{"formula": "AlB2N3", "sg": "Cm", "case": "at a pressure of 5 GPa", "xc": "HSE06+BSE", "lowest direct exciton binding energy [eV]": 0.362, "spectral position of the lowest-energy bright exciton [eV]": 4.222, "index of refraction n at a wavelength of 589 nm accounting for electron-hole attraction": 2.306}
{"formula": "K3Mg2F7", "sg": "I4/mmm", "xc": "HSE06+BSE", "lowest direct exciton binding energy [eV]": 1.942, "spectral position of the lowest-energy bright exciton [eV]": 7.278, "index of refraction n at a wavelength of 589 nm accounting for electron-hole attraction": 1.453}
{"formula": "LaYO3", "sg": "P3m1", "case": "-0.75% isotropic strain within the (0001) plane", "xc": "HSE06+BSE", "remark": "doubtful", "lowest direct exciton binding energy [eV]": 0.655, "spectral position of the lowest-energy bright exciton [eV]": 5.303, "index of refraction n at a wavelength of 589 nm accounting for electron-hole attraction": 2.195}
{"formula": "ZnSiO3", "sg": "Amm2", "xc": "G0W0+BSE", "lowest direct exciton binding energy [eV]": 0.803, "index of refraction n at a wavelength of 589 nm accounting for electron-hole attraction": 1.623, "experiment": "ZnSiO3 (amorphous): refractive index 1.65 (at 589 nm)"}
{"formula": "Ca3PbF8", "sg": "Pm-3m", "xc": "HSE06+BSE", "lowest direct exciton binding energy [eV]": 1.449, "spectral position of the lowest-energy bright exciton [eV]": 5.624, "index of refraction n at a wavelength of 589 nm accounting for electron-hole attraction": 1.681}
{"formula": "CaZrF6", "sg": "R-3", "xc": "HSE06+BSE", "lowest direct exciton binding energy [eV]": 3.712, "spectral position of the lowest-energy bright exciton [eV]": 6.301, "index of refraction n at a wavelength of 589 nm accounting for electron-hole attraction": 1.467}
{"formula": "PbSiO4", "sg": "C2221", "case": "on the lattice of SnSiO4", "xc": "HSE06+BSE", "lowest direct exciton binding energy [eV]": 0.982, "spectral position of the lowest-energy bright exciton [eV]": 2.345}
{"formula": "SnCl4", "sg": "P-43m", "xc": "HSE06+BSE", "lowest direct exciton binding energy [eV]": 2.302, "spectral position of the lowest-energy bright exciton [eV]": 2.956}
{"formula": "CsYSeTe", "sg": "R3m", "case": "using the CsAcSeTe cell parameters", "xc": "HSE06+BSE", "lowest direct exciton binding energy [eV]": 0.475, "spectral position of the lowest-energy bright exciton [eV]": 2.503}
{"formula": "K2TlTaSe4", "sg": "I-42m", "xc": "HSE06+BSE", "lowest direct exciton binding energy [eV]": 0.520, "spectral position of the lowest-energy bright exciton [eV]": 2.501}
{"formula": "SiBr4", "sg": "I-42m", "case": "at a pressure of 1 GPa", "xc": "G0W0+BSE", "lowest direct exciton binding energy [eV]": 1.641, "spectral position of the lowest-energy bright exciton [eV]": 5.871, "index of refraction n at a wavelength of 589 nm accounting for electron-hole attraction": 1.854}
{"formula": "LiMgN3O6", "sg": "R3m", "xc": "HSE06+BSE", "lowest direct exciton binding energy [eV]": 3.504, "spectral position of the lowest-energy bright exciton [eV]": 3.020}
{"formula": "Ca2CN2I2", "sg": "C2/m", "xc": "HSE06+BSE", "lowest direct exciton binding energy [eV]": 0.671, "spectral position of the lowest-energy bright exciton [eV]": 4.421, "index of refraction n at a wavelength of 589 nm accounting for electron-hole attraction": 2.079}
{"formula": "AlBF4", "sg": "I-42m", "xc": "HSE06+BSE", "lowest direct exciton binding energy [eV]": 1.084, "spectral position of the lowest-energy bright exciton [eV]": 3.954, "index of refraction n at a wavelength of 589 nm accounting for electron-hole attraction": 1.846}
{"formula": "SrHe2TiF6", "sg": "Fm-3m", "case": "using the CaHe2TiF6 cell parameters", "xc": "HSE06+BSE", "lowest direct exciton binding energy [eV]": 3.717, "spectral position of the lowest-energy bright exciton [eV]": 4.606, "index of refraction n at a wavelength of 589 nm accounting for electron-hole attraction": 1.553}
{"formula": "NaCaAsO4", "sg": "I-4", "xc": "HSE06+BSE", "lowest direct exciton binding energy [eV]": 1.658, "spectral position of the lowest-energy bright exciton [eV]": 5.121, "index of refraction n at a wavelength of 589 nm accounting for electron-hole attraction": 1.665}
{"formula": "SrS2", "sg": "I4/mcm", "xc": "HSE06+BSE", "lowest direct exciton binding energy [eV]": 0.462, "index of refraction n at a wavelength of 589 nm accounting for electron-hole attraction": 2.454}
{"formula": "Cs2BeO2", "sg": "I4/mmm", "xc": "G0W0+BSE", "lowest direct exciton binding energy [eV]": 0.792, "index of refraction n at a wavelength of 589 nm accounting for electron-hole attraction": 1.730}
{"formula": "ZrSi2O6", "sg": "P-31m", "xc": "G0W0+BSE", "lowest direct exciton binding energy [eV]": 0.773, "index of refraction n at a wavelength of 589 nm accounting for electron-hole attraction": 2.002}
{"formula": "KNa3C4N4", "sg": "Pm", "xc": "G0W0+BSE", "lowest direct exciton binding energy [eV]": 4.278, "spectral position of the lowest-energy bright exciton [eV]": 5.787, "index of refraction n at a wavelength of 589 nm accounting for electron-hole attraction": 1.331}
{"formula": "SrMoO4", "sg": "I41/amd", "case": "using the BaMoO4 cell parameters", "xc": "HSE06+BSE", "lowest direct exciton binding energy [eV]": 2.438, "spectral position of the lowest-energy bright exciton [eV]": 3.338, "index of refraction n at a wavelength of 589 nm accounting for electron-hole attraction": 1.816, "experiment": "unstrained SrMoO4 (I41/a): refractive index 1.91 (at 589 nm)"}
{"formula": "ScGaF6", "sg": "Fm-3m", "case": "using the ScAlF6 cell parameters", "xc": "G0W0+BSE", "lowest direct exciton binding energy [eV]": 3.012, "spectral position of the lowest-energy bright exciton [eV]": 9.726, "index of refraction n at a wavelength of 589 nm accounting for electron-hole attraction": 1.450}
{"formula": "GeF4", "sg": "I-43m", "case": "at a pressure of 3 GPa", "xc": "HSE06+BSE", "lowest direct exciton binding energy [eV]": 2.812, "spectral position of the lowest-energy bright exciton [eV]": 5.898, "index of refraction n at a wavelength of 589 nm accounting for electron-hole attraction": 1.479}
{"formula": "RaS2", "sg": "C2/c", "case": "+1.6% isotropic strain within the (001) plane", "xc": "HSE06+BSE", "lowest direct exciton binding energy [eV]": 0.837}
{"formula": "BiF3", "sg": "Cmcm", "xc": "HSE06+BSE", "lowest direct exciton binding energy [eV]": 0.766, "index of refraction n at a wavelength of 589 nm accounting for electron-hole attraction": 2.047, "experiment": "BiF3 (cubic, Fm-3m): refractive index 1.74 (at 589 nm)"}
{"formula": "Ca2LaTaO6", "sg": "C2/m", "case": "sheared by +2.25% between the [100] and [010] axes", "xc": "HSE06+BSE", "remark": "doubtful", "lowest direct exciton binding energy [eV]": 0.590, "index of refraction n at a wavelength of 589 nm accounting for electron-hole attraction": 2.173}
{"formula": "NaCaLaBr6", "sg": "P3", "xc": "HSE06+BSE", "remark": "doubtful", "lowest direct exciton binding energy [eV]": 0.918, "spectral position of the lowest-energy bright exciton [eV]": 4.225, "index of refraction n at a wavelength of 589 nm accounting for electron-hole attraction": 2.129}
{"formula": "NaLiClI", "sg": "Cc", "xc": "HSE06+BSE", "lowest direct exciton binding energy [eV]": 0.763, "spectral position of the lowest-energy bright exciton [eV]": 4.227, "index of refraction n at a wavelength of 589 nm accounting for electron-hole attraction": 1.859}
{"formula": "YScO2S", "sg": "P4mm", "xc": "HSE06+BSE", "lowest direct exciton binding energy [eV]": 0.437, "index of refraction n at a wavelength of 589 nm accounting for electron-hole attraction": 2.247}
{"formula": "LiInF4", "sg": "Cmmm", "xc": "HSE06+BSE", "lowest direct exciton binding energy [eV]": 1.602, "spectral position of the lowest-energy bright exciton [eV]": 5.241, "index of refraction n at a wavelength of 589 nm accounting for electron-hole attraction": 1.564}
{"formula": "MgYScHfO6", "sg": "R3", "case": "-3.6% isotropic strain within the (0001) plane", "xc": "HSE06+BSE", "lowest direct exciton binding energy [eV]": 0.898, "spectral position of the lowest-energy bright exciton [eV]": 5.522, "index of refraction n at a wavelength of 589 nm accounting for electron-hole attraction": 2.084}
{"formula": "rock-salt CaO", "sg": "Fm-3m", "case": "-1.6% uniaxial strain along [110]", "xc": "HSE06+BSE", "lowest direct exciton binding energy [eV]": 0.470, "spectral position of the lowest-energy bright exciton [eV]": 5.157, "index of refraction n at a wavelength of 589 nm accounting for electron-hole attraction": 2.018, "experiment": "unstrained CaO (cubic, Fm-3m): refractive index 1.837 (293 K)"}